Computed values

Calculations on 4H-SiC (P63mc) doped with manganese to 1.3×10²¹ cm⁻³ (2.78% of the silicon sites) (periodic array of neutral dopants, site beside 4 C (quasi-cubic), at the undoped r2SCAN lattice, site symmetry 3m, no spin-orbit coupling) with HSE06 on r2SCAN geometries (remark: not checked against measurements; another form is close in energy, and other methods may prefer it) yield a calculated mean E − E_VBM of the second-lowest majority-spin Mn d level in the gap of 1.74 eV, a calculated bottom of the second-lowest majority-spin Mn d level in the gap (above the valence band edge) of 1.66 eV, a calculated top of the second-lowest majority-spin Mn d level in the gap (above the valence band edge) of 1.86 eV, a filling of the second-lowest majority-spin Mn d level in the gap of 20 % and a share on Mn of the second-lowest majority-spin Mn d level in the gap of 35 %.